First-principles data

- otherwise H-covered Si(001)-2×1, reaction Si2H5* + H* → SiH2* + SiH4(g) (elimination from an adsorbed fragment; the group's SiH3 leaves with the other site's H, and its Si atom bonds to that site) at the two atoms of one dimer (Ge-Si2H5 and Ge-H), 2.36 nm² cell: HSE06-D3(BJ)//r²SCAN+rVV10 with a CCSD(T) cluster correction (remark: not checked against measurements) reaction energy (to the separated products) 1.20 eV, reaction energy (to the adsorbed products, before desorption) 0.91 eV, desorption energy of the gaseous product 0.29 eV
- SiOCH model surface of methylated a-SiO₂ (2.8 Si-CH₃/nm², 1.4 OH/nm²), reaction OctSH → C8H17S* + H* (by S-H scission, opening one of the surface's Si-O bonds; OctSH = 1-octanethiol), supercell area of 2.90 nm²: rev-vdW-DF2//r²SCAN+rVV10 (remark: not checked against measurements; one patch of a glass that a learned potential made; the slab may have a lower form) reaction energy (from the separated reactants to the adsorbed products) -0.38 eV
- the reaction BHOC(CH3)(CHC(CH3)(O))* → acac* + BH* on Co(0001), acac: acetylacetonate: RPBE//rev-vdW-DF2 (remark: not checked against measurements) reaction energy (each species adsorbed separately) 0.51 eV
- the reaction SiCl2I2* → SiCl2I* + I* on Si-terminated tetragonal WSi2(112): rev-vdW-DF2 (remark: not checked against measurements; an adsorbate has partly split) reaction energy (each species adsorbed separately) -0.62 eV
- CH₂CHCHC(a) → CHCHCHC(a) + H(a) on Al₃Sc(111)-Al/Sc: RPBE//rev-vdW-DF2 (remark: not checked against measurements) reaction energy (each species adsorbed separately) -0.21 eV
- clean anatase TiO₂(101), etch step *TiCl + HCl(g) → *TiCl-Cl + H (on 1 O) (HCl splitting its H-Cl bond; once the site has reacted with 1 HCl), cell area 1.16 nm²: rev-vdW-DF2//r²SCAN+rVV10 (remark: not checked against measurements; other bonds change too; the product isn't quite the equation's) reaction energy (from the separated reactants to the product) -0.95 eV
- BHF(ads) → BF(ads) + H(ads) on the Ir(111) surface: r²SCAN+rVV10//rev-vdW-DF2 (remark: not checked against measurements) reaction energy (each species adsorbed separately) -1.59 eV
- the reaction COOH* → CO* + OH* on Si-terminated tetragonal MoSi2(112): optB88-vdW//rev-vdW-DF2 (remark: not checked against measurements) reaction energy (each species adsorbed separately) -0.89 eV
- the reaction CCHCHCHO* → CCHCHCO* + H* on Ru(10-11): RPBE//rev-vdW-DF2 (remark: not checked against measurements) reaction energy (each species adsorbed separately) -0.37 eV
- CH₃C(CH₂)CH₃* + O* → CH₃C(CH₂)CH₂* + OH* on W(110): optB88-vdW//rev-vdW-DF2 (remark: not checked against measurements) reaction energy (each species adsorbed separately) 0.51 eV
- uncovered GaN (10-10) crystal face, etch step HCl(g) → Cl (on 1 Ga) + H (on 1 N) (HCl splitting its H-Cl bond, starting over Ga and N), in-plane cell area of 0.99 nm²: rev-vdW-DF2//r²SCAN+rVV10 (remark: not checked against measurements) reaction energy (from the separated reactants to the product) -2.89 eV
- elementary step *NO → *N + *O on the Al/Rh-terminated (110) surface of RhAl: r²SCAN+rVV10//rev-vdW-DF2 (remark: not checked against measurements) reaction energy (each species adsorbed separately) -2.47 eV
- elementary step SiH₂F₂* + * → SiH₂F* + F* on NbSi₂(10-12) with Si termination: r²SCAN+rVV10//rev-vdW-DF2 (remark: not checked against measurements) reaction energy (each species adsorbed separately) 0.04 eV
- elementary step AlH(CH₃)₂Cl* + Ti(CH₃)Cl₂* → Ti(CH₃)₂Cl₂* + AlH(CH₃)Cl* on Al-terminated Al₃Ti(110): rev-vdW-DF2 (remark: this method puts whole depositions too far uphill) reaction energy (each species adsorbed separately) -0.38 eV
- the reaction Al(Me-amd)(C2H5)* → Al(Me-amd)* + C2H5* on Al/Ni-terminated NiAl(110), Me-amd: N,N'-dimethylacetamidinate: RPBE//rev-vdW-DF2 (remark: this method puts whole depositions too far uphill) reaction energy (each species adsorbed separately) 0.15 eV
- amorphous HfO₂ with 6.7×10¹⁴ OH/cm², reaction [C5H7O2]* + Hf(OtBu)4 → OtBu* + [C5H7O2]Hf(OtBu)3* (Hf(OtBu)4 = tetrakis(tert-butoxo)hafnium) at a full inhibitor layer of acetylacetone (enol) (bound by Hacac + OH* → C5H7O2* + H2O; 3.3 per nm²), less one molecule per cell,, supercell area of 1.19 nm²: HSE06-D3(BJ)//r²SCAN+rVV10 (remark: not checked against measurements; one patch of a glass that a learned potential made) reaction energy (from the separated reactants to the adsorbed products) 0.08 eV
- the reaction Al(C2H5)2F* → Al(C2H5)F* + C2H5* on Al-terminated RuAl(100): rev-vdW-DF2 (remark: this method puts whole depositions too far uphill) reaction energy (each species adsorbed separately) 0.42 eV
- the reaction Ni(cyclo[C(CHCH3)CHCHCHCH])(EtCp)* → Ni(EtCp)* + cyclo[C(CHCH3)CHCHCHCH]* on Si-terminated NiSi2(111): optB88-vdW//rev-vdW-DF2 (remark: this method puts whole depositions too far uphill) reaction energy (each species adsorbed separately) -1.84 eV
- reaction Mo(CH2CHCH2)Cp(CO)2* → MoCp(CO)2* + CH2CHCH2* on Mo(111): r²SCAN+rVV10//rev-vdW-DF2 (remark: this method puts whole depositions too far uphill) reaction energy (each species adsorbed separately) -1.67 eV
- Al–Br bond cleavage in Al(N(CH₃)₂)3Br* to give Al(N(CH₃)₂)3* and Br* on the Al-terminated (110) surface of Al₃Ta: rev-vdW-DF2 (remark: this method puts whole depositions too far uphill) reaction energy (each species adsorbed separately) -0.42 eV
- otherwise H-covered 4H-SiC(0001) with bilayer steps, reaction SiH2Cl* + H* → SiH2* + HCl(g) (elimination from an adsorbed fragment; the group's Cl leaves with the other site's H) at an atom of a step's edge and the lower terrace's nearest (C-SiH2Cl and Si-H), 2.62 nm² cell: r²SCAN+rVV10 (remark: not checked against measurements; the reference surface relaxed to a lower form) reaction energy (to the separated products) 1.60 eV, reaction energy (to the adsorbed products, before desorption) 1.45 eV, desorption energy of the gaseous product 0.16 eV
- Ge(001)-(2×1):H at an in-plane strain of −3.0%, reaction H* + H* → H2(g) (recombinative desorption) with one atom from each of two neighbouring top atoms that aren't dimerised (GeH-H and GeH-H), surface supercell of 2.41 nm²: HSE06-D3(BJ)//r²SCAN+rVV10 with a ωB97M-V cluster correction (remark: not checked against measurements) reaction energy (to the separated products) 0.03 eV, reaction energy (to the adsorbed products, before desorption) 0.01 eV, desorption energy of the gaseous product 0.02 eV
- m-ZrO₂(-111) hydroxylated with 4.5 bridging OH nm⁻², reaction MoCl5 → MoCl4* + Cl* at a full inhibitor layer of bis(dimethylamino)dimethylsilane (bound by SiMe2(NMe2)2 + H* → SiC4H12N* + C2H7N; 2.3 per nm²), less one molecule per cell,, supercell area of 1.33 nm²: HSE06-D3(BJ)//r²SCAN+rVV10 (remark: not checked against measurements; in the adsorbed product the ligand only bridges to the surface; other bonds change too) reaction energy (from the separated reactants to the adsorbed products) -3.88 eV
- decomposition of adsorbed Ta(NH)Cl₃ to adsorbed TaNCl₃ and adsorbed H on the nitrogen-terminated (10-11) face of ε-TaN: RPBE//rev-vdW-DF2 (remark: this method puts whole depositions too far uphill) reaction energy (each species adsorbed separately) -0.82 eV